1. NaMg2RhH8 in P-3m1: r2SCAN electron density-of-states effective mass 1.2 m_0, conduction band effective density of states Nc at 300 K 3.2e+19 cm⁻³, energy separation between the two lowest conduction bands 2.16 eV, hole effective mass mh* 1.9 m_0, hole DOS mass mdh 1.8 m_0, valence band effective density of states Nv at 300 K 6.2e+19 cm⁻³
2. UO2(SeO4) in P21/c: r2SCAN electron density-of-states effective mass 23 m_0, conduction band effective density of states Nc at 300 K 2.9e+21 cm⁻³, energy separation between the two lowest conduction bands 0.00 eV, hole effective mass mh* 6.7 m_0, hole DOS mass mdh 8.6 m_0, valence band effective density of states Nv at 300 K 6.3e+20 cm⁻³
3. C7H6O2 in P2_1/c: r2SCAN+rVV10 electron density-of-states effective mass 16 m_0, conduction band effective density of states Nc at 300 K 1.6e+21 cm⁻³, energy separation between the two lowest conduction bands 0.00 eV, hole effective mass mh* 16 m_0, hole DOS mass mdh 16 m_0, valence band effective density of states Nv at 300 K 1.7e+21 cm⁻³
4. CaLa2SnO6 in R3: r2SCAN electron density-of-states effective mass 0.75 m_0, conduction band effective density of states Nc at 300 K 1.6e+19 cm⁻³, energy separation between the two lowest conduction bands 0.43 eV, hole effective mass mh* 1.8 m_0, hole DOS mass mdh 3.7 m_0, valence band effective density of states Nv at 300 K 1.8e+20 cm⁻³